Computed values

Formula, Symmetry, Functional, Remark, Density of states within about 0.4 eV of the Fermi energy [states/eV per atom], G_Hill [GPa], Young's modulus (Voigt–Reuss–Hill average) [GPa], Poisson's ratio ν_H in the Hill approximation
WMo2ReSe8, Imm2, GFN1-xTB (tight binding), doubtful: it relaxed to a cell whose proportions differ from the given one's by over 8%, 0.243, 22.64, 57.73, 0.275